crystal, system, functional, remark, result
a shorted capacitor of wurtzite Al0.67Sc0.33N (0001) between Ti-ended TiN(111) electrodes, "8 cation planes thick, ordered alloy with zigzag chains of the rarer cation, rock-salt TiN strained to fit the film, abrupt single-domain model, with 1/3 H added for each outermost cation at its top interface, polarized away from the top interface, at the interface that the polarization points toward", r²SCAN+rVV10, not checked against measurements; the electrode is strained by up to 5.6%, interplanar distance from the film's interfacial cation layer to the nearest electrode plane 2.61 Å; buckling Δz of the first electrode plane 0.21 Å; electrode Bader charge (half nearest the interface) -0.05 e/nm²; average atoms-in-molecules (AIM) charge q(N) of the film's outermost nitrogen -2.23 e; maximum vertical offset Δz of the film's N from its outermost cations (positive toward the electrode) -0.52 Å
short-circuited TiN(111)/ZnO(0001)/TiN(111) capacitor with a wurtzite film and N-terminated electrodes, "8 cation planes thick, rock-salt TiN strained to fit the film, single domain, at the interface that the polarization points away from", r²SCAN+rVV10, not checked against measurements; an electrode reconstructed; an interface reacted; the film reconstructed here, interplanar distance from the film's interfacial cation layer to the nearest electrode plane 2.96 Å; buckling Δz of the first electrode plane 0.38 Å; electrode Bader charge (half nearest the interface) 2.30 e/nm²; average atoms-in-molecules (AIM) charge q(O) of the film's outermost oxygen -1.18 e; maximum vertical offset Δz of the film's O from its outermost cations (positive toward the electrode) 1.28 Å